formula	system	functional	remark	result
hydroxylated wurtzite ZnO(0001) with a bridging OH density of 5.6 × 10¹⁴ cm⁻²	Cl atom (in AlCl2; bonded to Al, and to Zn of the surface) of the adsorbed product of the step O-H* + AlCl3 → O-AlCl2* + HCl, 0.92 nm⁻² coverage	r2SCAN on r2SCAN+rVV10 geometries	the slab has an unscreened polarization field; the product may have lower forms	ground-state QTAIM charge of Cl -0.78 e; Cl Bader charge (core-hole state, incl. hole charge) -0.03 e; ΔN_Bader of the adsorbate (core-hole state minus ground state, overestimates charge transfer) 0.20
amorphous In2O3	O atom (bonded to 4 In; 3.62 Å from the defect) at interstitial H (charge +1; as a hydroxyl; nearest metals In at 2.5 Å, In at 2.6 Å, In at 2.9 Å, In at 3.1 Å and In at 3.3 Å)	HSE06 on r2SCAN geometries	such values missed their lab check; a learned potential made the glass; the structure isn't a minimum in HSE06	¹⁷O quadrupole coupling constant (C_Q) -1.97 MHz